DFT results

Task: estimate the PBEsol + SOC result for Ru₃W (space group P6̄m2, #187).
Answer: plasma energy (a) 7.0 eV and plasma energy (c) 6.3 eV

Q: What does r2SCAN meta-GGA give for Al2WO6 (space group P42/mnm)?
A: The rms displacement along one axis at 298 K (Al) is 0.060 Å, the rms displacement along one axis at 298 K (W) is 0.049 Å and the rms displacement along one axis at 298 K (O) is 0.063 Å.

Task: estimate the HSE06 + SOC result for electrons in NaPTeO5 (space group P-1).
Answer: Seebeck coefficient at 300 K (doping 1e+18 per cm³) -595 μV/K, Seebeck coefficient at 300 K (doping 1e+19 per cm³) -398 μV/K, Seebeck coefficient at 300 K (doping 1e+20 per cm³) -208 μV/K and Seebeck coefficient at 300 K (doping 1e+21 per cm³) -63 μV/K

Task: estimate the r2SCAN meta-GGA result for AgGaGeS₄ (AGGS) (space group I4̄, #82) (at 600 K).
Answer: lattice thermal conductivity within one 100 nm grain (a) 0.87 W/(m K), lattice thermal conductivity within one 100 nm grain (b) 0.87 W/(m K) and lattice thermal conductivity within one 100 nm grain (c) 1.0 W/(m K)